Computed values

Q: What does DFT (r2SCAN) give for Rh2Al8Si (C2/m)?
A: The calculated energy gap is 0.0 eV.

Task: estimate the DFT (r2SCAN) result for BaPd₄Sn₂ intermetallic (I4/mcm, No. 140).
Answer: calculated energy gap 0.0 eV

Q: What does hybrid DFT (HSE06) give for Tl3AsSe4 (Pnma)?
A: The calculated energy gap is 1.3 eV.

Q: What does hybrid DFT (HSE06) give for CsEuFeO₃ (cesium europium iron oxide) (Cmcm, No. 63)?
A: The calculated energy gap is 0.0 eV.

Task: estimate the DFT (r2SCAN) result for YbAu₂In₄ intermetallic (P2₁/m, No. 11).
Answer: calculated energy gap 0.0 eV

Task: estimate the hybrid DFT (HSE06) result for C₁₃H₁₂N₄O₂ (P2₁/m, No. 11).
Answer: calculated energy gap 2.4 eV

Q: What does r2SCAN+rVV10 give for AmK₃As₂S₈ (C2/c, No. 15)?
A: The calculated energy gap is 0.4 eV.

Task: estimate the hybrid DFT (HSE06) result for BaCaSi (barium calcium silicide) (P6̄2m, No. 189).
Answer: calculated energy gap 0.0 eV

Q: What does hybrid DFT (HSE06) give for Na₃Pm₂AcSe₆ (sodium promethium actinium selenide) (C2/m, No. 12) (remark: 4f levels left out)?
A: The calculated energy gap is 2.7 eV.

Q: What does hybrid DFT (HSE06) give for Rb₄Na₂BiP (rubidium sodium bismuth phosphide) (P6̄m2, No. 187)?
A: The calculated energy gap is 0.4 eV.

Q: What does hybrid DFT (HSE06) give for H₆O₂KAlF₆ (Pa3̄, No. 205)?
A: The calculated energy gap is 9.3 eV.

Task: estimate the DFT (r2SCAN) result for Li2Pb3PuS6 (C2/m).
Answer: calculated energy gap 0.6 eV

Task: estimate the DFT (r2SCAN) result for V₇Ga intermetallic (I4/mmm, No. 139).
Answer: calculated energy gap 0.0 eV

Task: estimate the DFT (r2SCAN) result for LaSc5Rh4 (P4/mmm).
Answer: calculated energy gap 0.0 eV

Q: What does DFT (r2SCAN) give for Pd3Cu2Zn (P4/mmm)?
A: The calculated energy gap is 0.0 eV.

Task: estimate the DFT (r2SCAN) result for YPd₃Si₂ (yttrium palladium silicide) (C2/m, No. 12).
Answer: calculated energy gap 0.0 eV

Q: What does DFT (r2SCAN) give for V2AuAl (P4/mmm)?
A: The calculated energy gap is 0.0 eV.

Q: What does GW (G0W0@r2SCAN) give for Cu₂CrS₄ (copper chromium sulfide) (I4̄2m, No. 121)?
A: The calculated energy gap is 0.9 eV.

Task: estimate the DFT (r2SCAN) result for Sm3NpN4 (P2/c) (remark: 4f levels left out).
Answer: calculated energy gap 0.0 eV

Task: estimate the hybrid DFT (HSE06) result for Ge₂ClF₄ (P1, No. 1).
Answer: calculated energy gap 5.0 eV

Task: estimate the hybrid DFT (HSE06) result for Sr3NiIr2O9 (P-3m1).
Answer: calculated energy gap 0.0 eV

Q: What does hybrid DFT (HSE06) give for Ni₂PbGeO₆ (R3, No. 146)?
A: The calculated energy gap is 1.6 eV.

Task: estimate the hybrid DFT (HSE06) result for YAg₂BiS₄ (yttrium silver bismuth sulfide) (P2/m, No. 10).
Answer: calculated energy gap 1.3 eV

Task: estimate the DFT (r2SCAN) result for HfTaMo₁₄ intermetallic (Cmmm, No. 65).
Answer: calculated energy gap 0.0 eV